Within rev-vdW-DF2 with HSE06 band edges, Mg on W's site in WO3 [P21/c] (with the pure elements as reservoirs) (remark: not checked against measurements) is found to have a defect formation energy E^f for a mid-gap Fermi level of 5.54 eV and a favoured charge state with the Fermi energy at the middle of the band gap of -1 e.
$\mathrm{B_{i}}$ in Ge$_{4}$Se$_{3}$S [P$\bar{1}$, #2] (atomically ordered alloy, each species in equilibrium with its pure elemental phase) was studied in rev-vdW-DF2 with HSE06 band edges (remark: a lower state may be missing; not checked against measurements), where its defect formation energy E^f for a mid-gap Fermi level equals 2.03 eV and its favoured charge state with the Fermi energy at the middle of the band gap equals 1 e.
Within rev-vdW-DF2 with HSE06 band edges, $\mathrm{Na_{Al}}$ in InAl$_{7}$N$_{8}$ [Cm, #8] (atomically ordered alloy, substitution at the 2a Wyckoff site, 4 neighbouring N atoms, average site–N distance 1.91 Å, atoms exchanged with the pure elements) (remark: not converged with the cell's size; not checked against measurements) is found to have a defect formation energy E^f for a mid-gap Fermi level of 5.58 eV and a favoured charge state with the Fermi energy at the middle of the band gap of -2 e.
Interstitial Mg in cubic Y2O3 [Ia-3] (with the pure elements as reservoirs) was studied in rev-vdW-DF2 with HSE06 band edges (remark: a lower state may be missing; not checked against measurements), where its defect formation energy E^f for a mid-gap Fermi level equals 0.11 eV and its favoured charge state with the Fermi energy at the middle of the band gap equals 2 e.
Within rev-vdW-DF2 with HSE06 band edges, interstitial Na in In4AsP3 [P-43m] (an ordered alloy, with the pure elements as reservoirs) (remark: a lower state may be missing; not checked against measurements) is found to have a defect formation energy E^f for a mid-gap Fermi level of 0.03 eV and a favoured charge state with the Fermi energy at the middle of the band gap of 1 e.
$\mathrm{Si_{Ti}}$ in tetragonal barium metatitanate (using elemental reference phases for the atomic chemical potentials) was studied in HSE06 (remark: the perfect host is probably unstable at 0 K; a hybrid suits this metal reservoir poorly; not checked against measurements), where its defect formation energy E^f for a mid-gap Fermi level equals 2.23 eV, its favoured charge state with the Fermi energy at the middle of the band gap equals 0.00 e, its E$_{form}$ at the VBM (q = +2) equals 0.74 eV and its E$_{form}$ at the VBM (q = 0) equals 2.23 eV.
Within r2SCAN with HSE06 band edges, interstitial Cr in HfO2 [Pca21] (with the pure elements as reservoirs) (remark: a lower state may be missing; not checked against measurements) is found to have a defect formation energy E^f for a mid-gap Fermi level of 2.40 eV and a favoured charge state with the Fermi energy at the middle of the band gap of 3 e.
Within rev-vdW-DF2 with HSE06 band edges, $\mathrm{P_{i}}$ in molybdenite (moly disulfide) [P6$_{3}$/mmc, #194] (using elemental reference phases for the atomic chemical potentials) (remark: a lower state may be missing; not checked against measurements) is found to have a defect formation energy E^f for a mid-gap Fermi level of 2.73 eV and a favoured charge state with the Fermi energy at the middle of the band gap of -1 e.
Within rev-vdW-DF2 with HSE06 band edges, $\mathrm{Ti_{B}}$ in zincblende boron monophosphide (using elemental reference phases for the atomic chemical potentials) (remark: not converged with the cell's size; not checked against measurements) is found to have a defect formation energy E^f for a mid-gap Fermi level of 3.75 eV and a favoured charge state with the Fermi energy at the middle of the band gap of 1 e.
$\mathrm{Re_{Si}}$ in elemental silicon (Si) (using elemental reference phases for the atomic chemical potentials) was studied in r2SCAN with HSE06 band edges (remark: not checked against measurements), where its defect formation energy E^f for a mid-gap Fermi level equals 2.79 eV and its favoured charge state with the Fermi energy at the middle of the band gap equals -1 e.
Fe on In's site in zinc-blende InAs [F-43m] (with the pure elements as reservoirs) was studied in HSE06 (remark: a hybrid suits this metal reservoir poorly; not checked against measurements), where its defect formation energy E^f for a mid-gap Fermi level equals 1.08 eV, its favoured charge state with the Fermi energy at the middle of the band gap equals 0.00 e, its E$_{form}$ at the VBM (q = 0) equals 1.08 eV and its E$_{form}$ at the VBM (q = -1) equals 1.37 eV.
As on Zr's site in monoclinic ZrO2 [P21/c] (with the pure elements as reservoirs) was studied in HSE06 (remark: a hybrid suits this metal reservoir poorly; not checked against measurements), where its defect formation energy E^f for a mid-gap Fermi level equals 8.19 eV, its favoured charge state with the Fermi energy at the middle of the band gap equals -1 e, its E$_{form}$ at the VBM (q = +1) equals 6.08 eV and its E$_{form}$ at the VBM (q = -1) equals 10.82 eV.